Calculated properties

MgPtPd₄ (010) in Cmmm, 5.8 Å film; DFT-PBEsol; surface energy σ 1.84 J m⁻²
Sc₇Ge₂Te₂ in Imm2, point defect Geᵢ⁰, 33-atom cell; r2SCAN+SOC; electronic DOS in a window of about ±0.4 eV centered on the Fermi energy 0.823 states/eV per atom